Simulation summary

AgTaWMo [Cmm2]; DFT-r2SCAN; DOS within ~0.2 eV of E_F 0.722 states/eV per atom; Fermi-surface average of v_F 4.709 10⁵ m/s; ħω_p (directional average) 5.973 eV; (ρλ)_avg over directions 8.408 10⁻¹⁶ Ω m²
cubic diamond (C), uniaxially strained by -1% along [110]; HSE06+BSE; refractive index at λ = 589 nm from the Bethe–Salpeter equation 2.515 [experiment: unstrained C (diamond, Fd-3m): refractive index 2.42 (visible light)]